DFT (r2SCAN) gives ScPS2Se2 (P1) a transverse speed of sound in a polycrystal of 2.194 km/s and an elastic Debye temperature of 247.7 K.

PET-MAD-S 1.6 (machine-learned potential) gives RbKP6 (P4/nbm) a transverse speed of sound in a polycrystal of 1.811 km/s and an elastic Debye temperature of 186.2 K.

PET-OMat-S (machine-learned potential) predicts that TiTa2NiAl8 (Fmmm) (ordered, space group Fmmm, 100% unlike pairs) has a transverse speed of sound in a polycrystal of 3.248 km/s and an elastic Debye temperature of 431.3 K.

PET-OMat-S (machine-learned potential) predicts that MnFeAu4Pd3 (P-1) (ordered, space group P-1, 100% unlike pairs) has a transverse speed of sound in a polycrystal of 1.685 km/s and an elastic Debye temperature of 224.1 K.